Crystal & Case & Theory & Remark & Result \\
\hline
O_i near the o-Hf$_{0.5}$Zr$_{0.5}$O$_{2}$(100)/a-Al$_{2}$O$_{3}$ interface & 0.6 Å into the orthorhombic Hf0.5Zr0.5O2 from interface 1, bonded to 1 Al + 1 Hf + 1 O + 1 Zr at charge +2, bonded to 1 Al + 1 Hf + 1 Zr at charge -2 & HISS & one site in one model; a metastable level in HSE06; the same calculation in HSE06 missed its lab check & E(+1/0) − E$_{v}$, orthorhombic Hf$_{0.5}$Zr$_{0.5}$O$_{2}$ 1.35 eV \\
an O vacancy with added 2 H near the interface of orthorhombic Hf0.5Zr0.5O2(100) on amorphous SiO2 & 5.7 Å into the amorphous SiO2 from interface 1 & r²SCAN & one site in one model; one charge is only metastable; includes a wider rearrangement of the stack; the same calculation in HSE06 missed its lab check & E(+2/+1) − E$_{v}$, orthorhombic Hf$_{0.5}$Zr$_{0.5}$O$_{2}$ 4.76 eV \\